Within GGA-PBEsol, Co₃RuCu₂Al₆ in I4mm, #107 (remark: doubtful) is found to have an E_mix (ref. Ru₂CuAl₃ and Co₂CuAl₃, both P4/mmm) of 9.051 meV per atom. Within GGA-PBEsol, Ca₂Pb₂TeS₃ in I4/mmm, #139 is found to have an orientationally averaged effective hole mass (harmonic average) of 0.138 mₑ, a Hill shear modulus of 28.70 GPa, an aggregate Young's modulus Y (VRH) of 73.09 GPa, a highest Γ-point phonon frequency of the simulation cell of 245.4 cm⁻¹, an E_mix (ref. CaPbTe₂ and CaPbS₂, both P4/mmm) of 66.52 meV per atom and a Poisson's ratio (Voigt–Reuss–Hill average) of 0.274. Within DFT-LDA, neutral antisite Sb on the Ca sublattice (3-fold site) in Ca₅SbP₂ in I4/mcm, #140 (supercell of 32 atoms) is found to have a density of states within about 0.4 eV of the Fermi energy of 0.268 states/eV per atom. Ge replacing As (next to 1 Ga and 3 In) in In₅GaN₄As₂ in P1, #1 (substitution level 1/4) was studied in SG4, where its density of states within about 0.4 eV of the Fermi energy equals 0.090 states/eV per atom.